Calculated properties

Ar at the Cu(111)/bcc Ta(110) coincidence interface, A = 0.78 nm² per solute, coincidence lattice of 14:10 surface meshes, azimuthal rotation 10.2°, Ta strained by 3.1% and -2.7% | r²SCAN (remark: not checked against measurements; an idealized interface, with no sites tried inside the Ta) | energy change on moving the solute from a substitutional site in bulk Cu to the most stable segregation site: -0.53 eV
Zn atom at a Σ9 [1-10] asymmetric tilt boundary with (111)/(-1-15) boundary planes in fcc Cu, solute swapped for a Cu atom 3.2 Å from the plane of the boundary, one per 1.00 nm² of boundary area | r²SCAN (remark: this method missed its lab check) | ΔE_seg (bulk Cu substitutional reference, negative = exothermic segregation): -0.05 eV
Mg at the Cu/TaN coincidence phase boundary, (111) plane of Cu against the Ta-terminated (0001) plane of WC-type TaN, most stable interstitial site that displaces no host atom, one solute atom per 0.66 nm², matched at 4:3 surface cells, rotated by 30°, TaN strained by -0.6% and -0.6% | r²SCAN (remark: not checked against measurements; an idealized interface, with no sites tried inside the TaN) | ΔE_seg (bulk Cu substitutional reference, negative = exothermic segregation): 1.24 eV
Zr at the Cu(111)/C-terminated 3C-SiC(-1-1-1) coincidence interface, substituting at the most open Cu lattice site, areal density one solute per 0.72 nm², 13:9 cell matching, rotation angle 13.9°, SiC in-plane strains of -1.4% and -1.4% | r²SCAN (remark: not checked against measurements; an idealized interface, with no sites tried inside the SiC) | ΔE_seg (bulk Cu substitutional reference, negative = exothermic segregation): -0.12 eV